Calculated properties

According to transition-state theory on optB88-vdW//r²SCAN+rVV10 (no better than guessing on published processes), the initial uptake of MoO2Cl2 with no inhibitor on Si(110), with one H on each top Si atom versus amorphous HfO2 with 6.7 OH per nm² (precursor partial pressure 10 Pa) (remark: r2SCAN+rVV10 missed its lab check on sticking probabilities; first steps on ideal surfaces, not a film's selectivity; one patch of a glass that a learned potential made; the limits are for a further step that takes 1 s or no time; this approach missed its lab check on selectivity; uptake on H-terminated Si(110) is rough) has a lower limit of log10 of the uptake rate on H-terminated Si(110) over that on HfO2 (250 °C) of -10.6, a lower limit of log10 of the uptake rate on H-terminated Si(110) over that on HfO2 (400 °C) of -9.2, a lower limit of log10 of the uptake rate on H-terminated Si(110) over that on HfO2 (550 °C) of -8.2, a upper limit of log10 of the uptake rate on H-terminated Si(110) over that on HfO2 (250 °C) of -9, a upper limit of log10 of the uptake rate on H-terminated Si(110) over that on HfO2 (400 °C) of -8 and a upper limit of log10 of the uptake rate on H-terminated Si(110) over that on HfO2 (550 °C) of -7.2.